DFT-PBEsol gives a neutral tantalum vacancy (V_Ta) in Ta2Nb3N5 (P-6m2) (40-atom simulation cell) a density of electronic states g(E) within roughly 0.4 eV on either side of the Fermi level of 0.220 states/eV per atom.
MACE-MPA-0 (machine-learned potential) predicts that the (11-20) surface of CdZnSSe (R3m) (6.0 Å film) has a surface energy per unit area of 0.26 J m⁻².